Calculated properties

Mg2IrAl3 [#194], neutral Al_Mg, 36-atom cell
functional: OFR2
density of states within about 0.4 eV of the Fermi level: 0.385 states/eV per atom

Mg2Zn2Al, (100)-cut slab, about 13 Å thick (on the ordered crystal's own axes), with In for the outermost Mg
functional: HISS
calculated band gap: 0.0 eV

Rb2TiBr4I2 [#12], (010) slab, 15.0 Å film
functional: N12-SX
calculated band gap: 2.4 eV

KZnP [P63/mmc]
functional: HISS
calculated band gap: 2.0 eV

CuAg3Cd2I8 [#5]
functional: HSE
energy of mixing from Ag2CdI4 and Cu2CdI4 in the I-42m structure: 1.688 meV/atom

Hf2PdGe2 [P4/mbm], As substituting for Ge, 1 in 12
functional: GGA-PBEsol
density of states within about 0.4 eV of the Fermi level: 0.402 states/eV per atom

BiNbO4 [#2], S_O (site 6 of 8), 1 in 16
functional: HSE
remark: doubtful
substitution energy: 3.3 eV

Mg4AuZn3 [R-3m]
functional: GGA-PBEsol
lowest optical phonon at the zone centre (negative if imaginary): 55.33 cm⁻¹

Pd3AuZn4 [#123]
functional: BEEF-vdW
remark: doubtful: it includes the strain energy of another functional's geometry
formation energy: -0.4 eV per atom

HfCu2 [#191], (10-11) slab, 11.2 Å film
functional: HSEsol
density of states within about 0.2 eV of the Fermi level: 0.521 states/eV per atom

Ca9Sn3O2 [#164], neutral V_Sn (site 2 of 2), 28-atom cell, from the pure elements
functional: DFT-LDA
remark: doubtful: it includes the strain energy of another functional's geometry
formation energy: 4.1 eV

MgIr2In [#225], neutral V_In, 32-atom cell
functional: HSE
density of states within about 0.4 eV of the Fermi level: 0.322 states/eV per atom